Calculated properties

Calculations on Ge6S2Se3Te (C2/m, No. 12) with PET-OMat-S (machine-learned potential) yield a lowest optical phonon at the zone centre (negative if imaginary) of -82.91 cm⁻¹.
With MACE-MPA-0 (machine-learned potential), we obtain for RuPt5 (Cmmm) (on the lattice of RuIr5) a lowest optical phonon at the zone centre (negative if imaginary) of 117.1 cm⁻¹.
Calculations on Cu2Al3 (P-3m1, No. 164) with PET-MAD-S 1.6 (machine-learned potential) yield a lowest optical phonon at the zone centre (negative if imaginary) of 127.2 cm⁻¹.
With DFT (r2SCAN), we obtain for spinel zinc gallate (Fd-3m, No. 227) (ε_[110] = -1.5%, uniaxial) a lowest optical phonon at the zone centre (negative if imaginary) of 129.3 cm⁻¹.
With rVV10, we obtain for Ga2SeTe2 (R-3m, No. 166) a lowest optical phonon at the zone centre (negative if imaginary) of -87.28 cm⁻¹.
Calculations on Al3BP4 (R3m, No. 160) with DFT-PBEsol yield a lowest optical phonon at the zone centre (negative if imaginary) of 78.77 cm⁻¹.
Calculations on AuCd2AlSe4 (I-42m, No. 121) with DFT (LDA) yield a lowest optical phonon at the zone centre (negative if imaginary) of 17.39 cm⁻¹.
Calculations on MnCdZnO3 (P-3m1, No. 164) (in the MgCdZnO3 lattice) with SevenNet-l3i5 (machine-learned potential) yield a lowest optical phonon at the zone centre (negative if imaginary) of 53.98 cm⁻¹.
Calculations on AuNiO2 (R-3m, No. 166) with SevenNet-0 (machine-learned potential) yield a lowest optical phonon at the zone centre (negative if imaginary) of 74.80 cm⁻¹.
Calculations on Ti2PdNiZn2In2 (P-4m2, No. 115) with HISS yield a lowest optical phonon at the zone centre (negative if imaginary) of 27.05 cm⁻¹.
With N12, we obtain for In4AsPBi2 (I-4) a lowest optical phonon at the zone centre (negative if imaginary) of 34.64 cm⁻¹.
Calculations on VRh (P2/m, No. 10) with hybrid DFT (HSE06) yield a lowest optical phonon at the zone centre (negative if imaginary) of 126.4 cm⁻¹.
Calculations on Cr2Rh (Fd-3m, No. 227) with DFT-PBEsol yield a lowest optical phonon at the zone centre (negative if imaginary) of 157.0 cm⁻¹.
Calculations on ordered CdSe0.25Te0.75 (Cmmm, No. 65) with hybrid DFT (HSE06) yield a lowest optical phonon at the zone centre (negative if imaginary) of -61.23 cm⁻¹.
Calculations on MgLaPd2 (P4/mmm, No. 123) with WC yield a lowest optical phonon at the zone centre (negative if imaginary) of 81.51 cm⁻¹.
With DFT-PBEsol, we obtain for BaSr2Pb3S6 (C2/m, No. 12) a lowest optical phonon at the zone centre (negative if imaginary) of 46.07 cm⁻¹, a mean electronic relative permittivity of 7.519 and a long-wavelength refractive index (mean over directions) of 2.742.
Calculations on ordered Ga0.5Al0.25In0.25As0.75Sb0.25 (Cm, No. 8) (+2% equibiaxial strain in (100), other strain components zero) with DFT (r2SCAN) yield a lowest optical phonon at the zone centre (negative if imaginary) of 69.51 cm⁻¹.
Calculations on K3Sb (P63/mmc) with DFT-PBEsol yield a lowest optical phonon at the zone centre (negative if imaginary) of 36.90 cm⁻¹.
Calculations on MgZrIrIn (F-43m, No. 216) with DFT (r2SCAN) yield a lowest optical phonon at the zone centre (negative if imaginary) of 128.4 cm⁻¹.
With DFT (r2SCAN), we obtain for CaCuIn2 (Cmcm, No. 63) (at 1 GPa) a lowest optical phonon at the zone centre (negative if imaginary) of 71.07 cm⁻¹.
Calculations on CH4 (methane) (I-43m, No. 217) (at 0.5 GPa) with r2SCAN+D3(BJ) (remark: doubtful: two programs disagree under rVV10) yield a lowest optical phonon at the zone centre (negative if imaginary) of 217.9 cm⁻¹.
With DFT (r2SCAN), we obtain for W2SO5 (P4mm, No. 99) a lowest optical phonon at the zone centre (negative if imaginary) of -83.43 cm⁻¹.
Calculations on Ta4MnCo (I422, No. 97) with PET-OMat-S (machine-learned potential) yield a lowest optical phonon at the zone centre (negative if imaginary) of 72.94 cm⁻¹.
Calculations on ordered Cd0.25Zn0.75O (P-4m2, No. 115) (uniaxially strained by +1% along [001], zero transverse strain) with DFT (r2SCAN) yield a lowest optical phonon at the zone centre (negative if imaginary) of 65.53 cm⁻¹.
With HSE06+D3, we obtain for InBrI2 (P-1, No. 2) a lowest optical phonon at the zone centre (negative if imaginary) of 20.18 cm⁻¹.
With hybrid DFT (HSE06), we obtain for Sr2AgAuO4 (C2/m) a lowest optical phonon at the zone centre (negative if imaginary) of 61.95 cm⁻¹.
With PET-OMat-S (machine-learned potential), we obtain for Heusler NbCo2Al (Fm-3m) (+1.5% shear strain between [001] and [110]) a lowest optical phonon at the zone centre (negative if imaginary) of 200.2 cm⁻¹.
Calculations on InSb2O4Br (P4/mmm, No. 123) with DFT-PBEsol yield a lowest optical phonon at the zone centre (negative if imaginary) of 59.62 cm⁻¹, a mean electronic relative permittivity of 6.733, an onset of strong absorption (10 per μm) of 2.817 eV, a reflectance at 589 nm of 24.26 %, a refractive index at 589 nm of 2.939 and an extinction coefficient at 589 nm of 0.072.
With DFT-PBEsol, we obtain for Pd2AuIn (P4/mmm, No. 123) a lowest optical phonon at the zone centre (negative if imaginary) of 100.6 cm⁻¹, a resistivity from phonons at 300 K (in the basal plane) of 10.55 μΩ cm, a resistivity from phonons at 300 K (along c) of 7.109 μΩ cm, an electron-phonon coupling constant λ of 0.119 and an electrons' mean free path at 300 K of 27.76 nm.
With DFT-PBEsol, we obtain for InAl3As3Bi (P3m1, No. 156) a lowest optical phonon at the zone centre (negative if imaginary) of 32.00 cm⁻¹, a mean lattice thermal conductivity at 300 K of 10.85 W/(m K), a lattice thermal conductivity across the c axis at 300 K of 13.10 W/(m K), a lattice thermal conductivity along the c axis at 300 K of 6.367 W/(m K) and a mean lattice thermal conductivity at 300 K with a single isotope of each element of 10.86 W/(m K).
Calculations on CaMgSbH (P4/nmm) with hybrid DFT (HSE06) yield a lowest optical phonon at the zone centre (negative if imaginary) of 88.32 cm⁻¹.
With DFT-PBEsol, we obtain for NiB (Cmcm) (+3% shear strain between [010] and [100]) a lowest optical phonon at the zone centre (negative if imaginary) of 208.1 cm⁻¹.